- YPdAl₅ [P4/mmm]: BLYP volume 19.6 Å³/atom
- Hf₃TiS₈, two-dimensional crystal, biaxial in-plane strain ε = +1.5%: DFT (PBEsol) energy relative to the unstrained cell 4.862 meV/atom, mean in-plane stress, positive in tension 1.387 N/m
- HfTiAg₃ [P4mm]: SCAN+rVV10 net magnetic moment 0.07 μB/atom
- ZrTiCo₂ [Fm3̄m]: PET-OMat-S (machine-learned potential) bulk modulus 136 GPa
- Ba₃Mo₂O₉ [R3̄m]: r2SCAN meta-GGA computed band gap 2.41 eV
- Ag₁₂NiIn₃ [P4/mmm], +2.4% uniaxial strain parallel to [001]: r2SCAN meta-GGA lattice constant a 4.136 Å, lattice constant c 16.59 Å, density 9.936 g/cm³, mean distance to the nearest neighbour 2.872 Å, shortest distance from Ni to its first shell of neighbours 2.784 Å, longest distance from Ni to its first shell of neighbours 2.924 Å
- Cd2SeTe [P3m1]: MACE-MPA-0+D3(BJ) (machine-learned potential) volume 32.0 Å³/atom
- A15 Ti₃Ir: r²SCAN+SOC density of states within about 0.2 eV of the Fermi level 1.250 states/eV per atom
- Hf₃Fe [Cmcm], +3% (001) biaxial strain, out-of-plane dimension fixed: r2SCAN meta-GGA density of states within about 0.2 eV of the Fermi level 1.098 states/eV per atom, energy relative to the unstrained cell 27.71 meV/atom, mean in-plane stress, positive in tension 7.479 GPa
- Pb₂CdSnSe₄ [Cmmm]: r2SCAN meta-GGA (remark: doubtful: the gap is so narrow that the bands may be crossed or inverted) computed smallest direct gap 0.572 eV
- AuAg [I41/amd], started as Fddd: EAM (force field) elastic constant C44 53.20 GPa, energy relative to the I41/amd structure 0.000 meV/atom, Poisson's ratio (Hill average) 0.387, longitudinal speed of sound in a polycrystal 3.493 km/s, transverse speed of sound in a polycrystal 1.499 km/s, elastic Debye temperature 197.2 K
- C₇H₁₀O₅ [P2₁], pressurized to 1.5 GPa: MS-PBEl mean electron effective mass 4.05 m_e
- Y₃ZrRh₄ [P4/mmm]: PET-OMAD-S (machine-learned potential) lowest optical phonon at the zone centre (negative if imaginary) 49.12 cm⁻¹
- TiSiGe [Fdd2], +1% uniaxial strain parallel to [100]: DFT (PBEsol) volume 14.8 Å³/atom
- Pt₄NiCu₅ [P4/mmm]: LAK net magnetic moment 0.11 μB/atom
- Mo₂Ru₃ [P3m1]: DFT (PBEsol) volume 14.1 Å³/atom
- MnFe₁₄Co [Cmmm], -1% uniaxial strain parallel to [100]: DFT (PBEsol) lattice constant a 5.519 Å, lattice constant b 7.914 Å, lattice constant c 7.908 Å, density 8.612 g/cm³, mean distance to the nearest neighbour 2.407 Å, shortest distance from Mn to its first shell of neighbours 2.401 Å
- HNiS₂ [Pmn2₁]: PET-OMat-S (machine-learned potential) (remark: doubtful: it includes the strain energy of another functional's geometry) formation energy -0.24 eV/atom
- Pt3Ni2 [P-1], spins ferromagnetic: HSE06 hybrid DFT net magnetic moment 0.64 μB/atom
- MgTe (magnesium telluride) [Fm3̄m], +1% uniaxial strain parallel to [001]: DFT (PBEsol) median energy of the optical transitions 4.182 eV, energy relative to the unstrained cell 0.686 meV/atom, uniaxial stress, positive in tension 0.853 GPa
- CTe₂ (carbon ditelluride) [Pnma]: r²SCAN+D3(BJ) formation energy 1.12 eV/atom
- RbCdCl₂Br [P4/mmm]: r2SCAN meta-GGA elastic constant C13 18.69 GPa, elastic constant C33 59.45 GPa, elastic constant C44 11.00 GPa, Poisson's ratio (Hill average) 0.306, longitudinal speed of sound in a polycrystal 3.735 km/s, transverse speed of sound in a polycrystal 1.974 km/s
- Mn₃Co₂Pt₃Ni₄ [P2/m]: PET-OMat-S (machine-learned potential) formation energy -0.12 eV/atom
- Nb₄Te₅S₃ [Cm]: r²SCAN+rVV10 mean distance from the Nb site to its first shell of neighbours 2.652 Å